Calculated properties

Formula  Space group  Theory  Remark  TiNbGeSi3–TiZrGeSi3 mixing energy (C222 endmembers as reference) [meV/atom]
Ti2ZrNbGe2Si6  C222, no. 21  PBE  doubtful: it includes the strain energy of another functional's geometry  -2.799